Computed values

Ru3Ta2Lu (No. 123) was studied in hybrid DFT (HSE06), where its formation energy equals -0.62 eV/atom.
InPdPt (No. 12) was studied in DFT (LDA) (remark: doubtful: it includes the strain energy of another functional's geometry), where its formation energy equals -0.44 eV/atom.
Within r2SCAN+D3(BJ), RbKP2F8 (C2) (remark: doubtful: it includes the strain energy of another functional's geometry) is found to have a formation energy of -2.68 eV/atom.
Pd10MgZn (C2/m) was studied in r2SCAN+SOC (remark: doubtful: it includes the strain energy of another functional's geometry), where its formation energy equals -0.29 eV/atom.
Ga4BaGe3 (No. 123) was studied in hybrid DFT (HSE06), where its formation energy equals -0.19 eV/atom.
LaCaCsCl6 (No. 149) was studied in WC (remark: doubtful: it includes the strain energy of another functional's geometry), where its formation energy equals -2.38 eV/atom.
Within DFT (r2SCAN), Ag2AsS3 (Imm2) is found to have a formation energy of -0.14 eV/atom.
Within DFT (r2SCAN), Li2KSbSe3S (No. 8) is found to have a formation energy of -0.98 eV/atom.
Within MACE-MPA-0 (machine-learned potential), Pt4Nb3 (No. 139) is found to have a formation energy of -0.56 eV/atom.
Within DFT (r2SCAN), K2CaGe2S4 (C2/m) is found to have a formation energy of -1.20 eV/atom.
Within MACE-MPA-0 (machine-learned potential), ZnPb2SSe2 (No. 44) is found to have a formation energy of -0.55 eV/atom.
Within hybrid DFT (HSE06), MgHf2N (No. 63) is found to have a formation energy of -0.85 eV/atom.
Within hybrid DFT (HSE06), CoW2Ta3 (No. 123) is found to have a formation energy of 0.02 eV/atom.
Within DFT (r2SCAN), SrCu3SO3 (Pm) (remark: doubtful) is found to have a formation energy of -1.04 eV/atom.
Within DFT (r2SCAN), Ba2MgAu (P3m1) is found to have a formation energy of -0.36 eV/atom.
Within hybrid DFT (HSE06), AgCoTi4 (No. 123) is found to have a formation energy of -0.19 eV/atom.
Within PET-OMat-S (machine-learned potential), ZrHf4S9Te (No. 156) (remark: doubtful: it includes the strain energy of another functional's geometry) is found to have a formation energy of -1.49 eV/atom.
Within PET-OMat-S (machine-learned potential), Sc2Cu2C (R-3m) is found to have a formation energy of -0.18 eV/atom.
Within rev-vdW-DF2, GaAlBa4Te8 (No. 6) is found to have a formation energy of -1.21 eV/atom.
Within r2SCAN+rVV10, SnAlSe3 (No. 162) (remark: doubtful: it includes the strain energy of another functional's geometry) is found to have a formation energy of -0.57 eV/atom.
Within SG4, Zn2Rh6Ca3Sr (No. 160) is found to have a formation energy of -0.34 eV/atom.
Within AM05, LaBiAl2O6 (Imm2) (remark: doubtful: it includes the strain energy of another functional's geometry) is found to have a formation energy of -2.65 eV/atom.
Cu4YMg (No. 216) was studied in DFT (LDA), where its formation energy equals -0.25 eV/atom.
Within r2SCAN+D3(BJ), Sb2OSTe (No. 12) is found to have a formation energy of -0.62 eV/atom.